| Crystal | Space group | Functional | Volume [Å³/atom] |
|---|---|---|---|
| strontium magnesium oxide (SrMgO₂) | #129 | DFT-PBEsol | 14 |